First-principles data

MoP (P-6m2), C migration by the interstitial mechanism, at the highest saddle for diffusion in three dimensions, C next to 1 P and 1 Mo, host P displaced off the lattice sites by DFT-r2SCAN → lower vibrational energy ħω of C perpendicular to the migration path (host atoms fixed) 30 meV, vibrational quantum of C for the higher of two modes orthogonal to the reaction coordinate (rigid host) 141 meV